DFT results

Formula & Symmetry & System & Functional & Remark & Result \\
\hline
gas-phase dissociative electron attachment e⁻ + Me2S → SMe + CH3⁻ & - & parent molecule: dimethyl sulfide & r²SCAN-D4//ωB97X-D3(BJ) & not checked against measurements & thermochemical reaction threshold ΔE(0 K) 2.98 eV \\
gaseous MoH2Cl4 & - & name: tetrachlorodihydridomolybdenum & CCSD(T)//ωB97X-D3(BJ) & not checked against measurements & VDE (rearranged anion) 3.23 eV \\
gas-phase reaction GaH3(C2H4) → GaH3 + C2H4 & - & - & r²SCAN-D4//PBE0-D3(BJ) & this method missed its lab check; a ligand is only loosely held & bond dissociation enthalpy (BDE) at 298 K 42.8 kJ mol⁻¹ \\
H atom transfer from adsorbed AlH3Cl to the Al-terminated Al3Ti(110) surface, leaving AlH2Cl* & - & - & r²SCAN+rVV10//rev-vdW-DF2 & the same calculation in rev-vdW-DF2 missed its lab check; the saddle is mainly another motion than the bond's breaking & transition-state energy relative to the adsorbed reactant 0.20 eV \\
a-SiO2 with 4.1 surface OH sites per nm² & - & band of the torsion of OH bonded to Si (mixed with the bend of OH bonded to Hf and Si; one mode per cell) at the reacting site before the step O-H* + (O)2HfCl2* → (O)3HfCl* + HCl (earlier: HfCl4 binds at O-H and loses Cl as HCl, then the grafted group loses Cl as HCl to another O-H), 1.5 nm² cell & rev-vdW-DF2 & such values missed their lab check in r2SCAN+rVV10; one small patch, and a learned potential made the glass & wave number (harmonic) 477 cm-1 \\
a single Au adatom at an A step (with a square microfacet) of Ni(111) & - & - & RPBE & the same calculation in r2SCAN+rVV10 missed its lab check on metal adatoms & Ead at the lower side of the step edge (isolated-atom reference, negative = stable) -3.024 eV \\
cleavage by HF2⁻ in water of the Si–N bond of a corner Si(NH2)-NH unit in the silicon nitride cage cluster Si4(NH)6 with its remaining corners capped by H & - & 3 further explicit waters, etchant at 1 mol/L, associative path & LC-ωPBE-D3(BJ)/SMD//B3LYP-D4 & this method missed its lab check; the change with temperature is unreliable; ωB97M-V's Si-N barriers are far below those from measured etch rates & log10 k (Eyring, per bond, k in s⁻¹, 80 °C, 1 M etchant) 5.7 \\
clean CoSi2(111) with the surface stacking sequence Si/Co/Si & - & N atom (bonded to 2 C and Si, and to Si of the surface) of intact adsorbed SiMe3(NMe2), coverage 0.91 per nm² & PBEsol ΔSCF on r²SCAN+rVV10 geometries & its lab check passed, but had no case like this & N 1s core-level binding energy relative to EF (calibrated against one experimental peak) 399.73 eV \\
4H-carborundum & - & complex of antisite Si on the C sublattice and H at an interstitial site (Si_C–H_i), 4H polytype, charge -1, Cs symmetry, atom: the defect's H, with 3 Si as neighbours & r2SCAN & - & on-site force constant along the stiffest axis (all other atoms fixed) 13.5 eV/Å²; intermediate principal value of the onsite force-constant tensor Φii (all other atoms clamped) 7.56 eV/Å²; smallest eigenvalue of the on-site force-constant matrix with all other atoms held fixed 6.46 eV/Å²; EZP(H) − EZP(D) in the harmonic approximation 84 meV \\
two-dimensional NbOCl2 monolayer with the NbOI2-type lattice & - & at -2% strain along the halogen-bridged axis with the other axis held, relaxed from a polar start & PBEsol & not checked against measurements & 2D stress along the metal-oxygen chain axis (positive if tensile) -0.10 N/m; 2D stress along the halogen-bridged axis (positive if tensile) -1.38 N/m \\
ZnS & F-43m & coherent twin boundary on (111), a rotation twin, under 3% tensile strain along the plane's normal, counting the work against that constant stress & PBEsol on r²SCAN geometries & not checked against measurements & fault energy per unit area 3.2 mJ/m² \\
elementary step Al(CH3)2Cl* → Al(CH3)Cl* + CH3* on NiAl(110) with mixed Al/Ni termination & - & - & harmonic transition-state theory on RPBE//rev-vdW-DF2 & - & lg(k_fwd/s⁻¹) at 200 °C 9.2; lg(k_fwd/s⁻¹) at 300 °C 9.8; lg(k_fwd/s⁻¹) at 400 °C 10.2; 300 °C reverse rate constant per site at unit coverages, log10(k/s⁻¹) 11.3; log10 of the reaction probability per gas-surface collision at 300 °C -5.8 \\
wurtzite-structure AlN containing 8.33 at.% calcium and 8.33 at.% hafnium relative to total cations & - & (0001) film at -2% biaxial strain, one quasi-random Al40Ca4Hf4N48 cell, single domain & r²SCAN+rVV10 & not checked against measurements & piezoelectric stress constant e33 1.27 C m⁻²; piezoelectric stress constant e31 -0.72 C m⁻²; piezoelectric stress constant e15 -0.51 C m⁻²; effective thin-film piezoelectric coefficient e31,f -1.18 C m⁻² \\
W(110) with 3.5 I per nm² on its terrace & - & etch step *WI3 + *I → WI4(g) (the W is an adatom, and takes I from the terrace), 1.13 nm² cell & rev-vdW-DF2//r²SCAN+rVV10 & not checked against measurements; other bonds change too & surface reaction energy before product desorption 0.27 eV \\
gas-phase reaction Ba(iPrCp)2 → Ba(iPrCp) + iPrCp & - & - & PBE0-D3(BJ) & - & d_min(Ba-C) to the leaving ligand in the reactant 2.896 Å; longest Ba-C bond length to the leaving ligand in the reactant 2.955 Å; total Wiberg-Mayer bond order to the leaving ligand 0.37; net Bader charge on the leaving group in the reactant -0.72 e; vertical electronic dissociation energy (unrelaxed fragments) 390 kJ mol⁻¹ \\
H-covered Si(001)-2×1, strained by −3.0% in its plane & - & neutral Pb atom on Si's site, 2.22 nm² cell & r²SCAN+rVV10 & its k-points omit Γ, so the gap may be too wide & highest occupied level of the slab (with Pb in the third atomic layer (between the dimer rows), relative to vacuum) -4.86 eV; lowest unoccupied level of the slab (with Pb in the third atomic layer (between the dimer rows), relative to vacuum) -3.74 eV; highest occupied level of the slab (with Pb in the third atomic layer (under a dimer row), relative to vacuum) -4.88 eV; lowest unoccupied level of the slab (with Pb in the third atomic layer (under a dimer row), relative to vacuum) -3.77 eV \\